First-principles data

We ran HSE06 hybrid DFT on KLi2Np3S8 (R3m) and found that its computed band gap Eg is 1.33 eV.
When Nb2Rh9Pd (P4/mmm) is calculated with r2SCAN meta-GGA, the computed band gap Eg is 0.00 eV.
We ran HSE06 hybrid DFT on La4NiS7 (lanthanum nickel sulfide) (C2/m, #12) and found that its computed band gap Eg is 1.23 eV.
When intermetallic HfRu3Al2 (P4/mmm, #123) is calculated with r2SCAN meta-GGA, the computed band gap Eg is 0.00 eV.
We ran r²SCAN+rVV10 on Bi2CuInSe5 (Cmc21) and found that its computed band gap Eg is 0.35 eV.
We ran r2SCAN meta-GGA on Rb3KOs2O8 (P-3m1) and found that its computed band gap Eg is 1.30 eV.
When CaCu2V2O8 (P21/c) is calculated with HSE06 hybrid DFT, the computed band gap Eg is 3.46 eV.
We ran HSE06 hybrid DFT on CeGd4P5 (cerium gadolinium phosphide) (C2/m, #12) and found that its computed band gap Eg is 0.00 eV.
Experimentally, BaCu2S2 (phase not stated) has a band gap of 2.3 eV. We ran HSE06 hybrid DFT on BaCu2S2 (I41/amd) and found that its computed band gap Eg is 2.71 eV.
We ran HSE06 hybrid DFT on InSbF6 (C2/m, #12) and found that its computed band gap Eg is 4.28 eV.
We ran r2SCAN meta-GGA on Ag2UW2O10 (Pnma) and found that its computed band gap Eg is 1.41 eV.
When LiPbPuO5 (lithium lead plutonium oxide) (C2/c, #15) is calculated with HSE06 hybrid DFT, the computed band gap Eg is 2.82 eV.
We ran HSE06 hybrid DFT on C14H42CdN4O16 (C2, #5) and found that its computed band gap Eg is 6.22 eV.
We ran HSE06 hybrid DFT on BiRuAsO (P4/nmm, #129) and found that its computed band gap Eg is 0.00 eV.
We ran HSE06 hybrid DFT on intermetallic FrTlPb (Cm, #8) and found that its computed band gap Eg is 0.00 eV.
When CsGa2P5O16 (Pc) is calculated with HSE06 hybrid DFT, the computed band gap Eg is 6.72 eV.
When SbB3O6 (C2, #5) is calculated with GW (G0W0@r²SCAN), the computed band gap Eg is 6.56 eV.
When BiY6As3Se2 (C2/m, #12) is calculated with r²SCAN+rVV10, the computed band gap Eg is 0.00 eV.
We ran r²SCAN+rVV10 on C4H8F2O6Pb2S2 (C2/c, #15) and found that its computed band gap Eg is 4.99 eV.
When ordered Na0.5Li0.5PuBr4 (P2/m, #10) is calculated with HSE06 hybrid DFT, the computed band gap Eg is 3.44 eV.
We ran HSE06 hybrid DFT on ScCuSrSe2S (Cmcm, #63) and found that its computed band gap Eg is 1.61 eV.
When Ba2Cu3F10 (C2/m) is calculated with HSE06 hybrid DFT, the computed band gap Eg is 3.55 eV.
We ran HSE06 hybrid DFT on Ag2SiTe3 (Cmc21, #36) and found that its computed band gap Eg is 1.30 eV.
When MnGaMoO6 (manganese gallium molybdenum oxide) (P42nm, #102) is calculated with HSE06 hybrid DFT, the computed band gap Eg is 1.24 eV.